DFT-PBEsol predicts that an α-In2Se3-type monolayer of AlInSSe2 (Se-Al-S-In-Se from the bottom) (the polar form is the one with its fourfold metal below, uniform polarization reversal at fixed lattice) (remark: not checked against measurements) has a switching barrier (from the polar form) of 247.23 meV per 5-atom cell and a switching barrier (back from the reversed form) of 78.67 meV per 5-atom cell.